Simulation summary

## BaTeBr (Immm)
PBEsol results
wavenumber of the lowest-lying optical phonon at the Brillouin zone centre (negative if imaginary): -26.41 cm⁻¹

## MgMn2SSe2 (Imm2), on the lattice of MgZn2SSe2
PBEsol results
electronic density of states near the Fermi level (within about 0.2 eV): 0.222 states/eV per atom
spin polarization around the Fermi energy: -6.56 %
isotropic shear modulus μ (Hill approximation): 9.93 GPa
VRH-averaged elastic modulus E: 28.29 GPa
maximum local spin moment: 4.249 μ_B
Poisson's ratio from the Hill-averaged bulk and shear moduli: 0.425

## Ba3MgS9Ta2 (P-3m1)
PBEsol results
E_f: -1.55 eV/atom

## SiZrGe2O8 (P-42m)
HSE06 results
remark: doubtful: it includes the strain energy of another functional's geometry
E_f: -2.30 eV/atom

## IrAgCu2 (P2/m)
PBEsol+SOC results
calculated band gap: 0.00 eV

## Co2GeNi2Si (P4/mmm), with the lattice vectors of Ni2Pd2GeSi
PBEsol results
electronic density of states near the Fermi level (within about 0.4 eV): 1.011 states/eV per atom
spin polarization around the Fermi energy: -25.15 %
maximum local spin moment: 0.342 μ_B

## AsKSn (P63mc), biaxially strained by -2% in the (10-10) plane
r2SCAN results
calculated minimum direct energy gap: 0.706 eV

## AlMg2Si2 (Immm), uniaxial strain ∥ [010]: +1.6%
PBEsol results
electronic density of states near the Fermi level (within about 0.2 eV): 0.374 states/eV per atom
E_strain: 1.835 meV atom⁻¹
tension-positive uniaxial stress: 1.860 GPa

## thortveitite-type In2Ge2O7 (C2/m)
PBE0 results
calculated minimum direct energy gap: 4.532 eV
measured: band gap 4.43 eV

## AlO4P (P6222)
HSE06 results
E_f: -2.84 eV/atom
measured: AlO4P (phase not stated): formation enthalpy -1733 kJ/mol (298 K)

## AsIn5Sb2SnTe (P1), biaxially strained by +3% in the (001) plane
PBEsol results
mean atomic volume: 34.8 A^3/atom

## C6N6Na2Pt (P-31m)
SCAN results
effective mass of electrons: 3.45 m₀

## Sc2GeO5 (C2/c), +2% uniaxial strain along [010]
r2SCAN results
wavenumber of the lowest-lying optical phonon at the Brillouin zone centre (negative if imaginary): 99.86 cm⁻¹
direction-averaged optical dielectric constant: 3.674
orientationally averaged refractive index in the long-wavelength limit: 1.917

## SrGe2I6 (C2/m), -1% biaxial strain in the (001) plane
evGW0@r²SCAN results
calculated minimum direct energy gap: 3.615 eV

## CaCl4Mn (P2/m)
r²SCAN+rVV10 results
mean atomic volume: 24.9 A^3/atom

## As3In7P2Sb2 (R3m)
TM results
remark: doubtful: it includes the strain energy of another functional's geometry
E_f: -0.09 eV/atom